DFT results

isolated Ti adatom on strained Co(0001) (in-plane εxx = εyy = −1.5%) by RPBE => nearest-neighbor Co distance at the saddle point of the minimum-barrier hop 2.23 Å, vertical distance above the clean surface's outermost atom at the saddle of the minimum-barrier hop 1.77 Å, q_Bader at the saddle point of the easiest hop 0.95 e, abs(μ_spin) on the adatom (Hirshfeld, easiest-hop saddle) 1.20 Bohr magnetons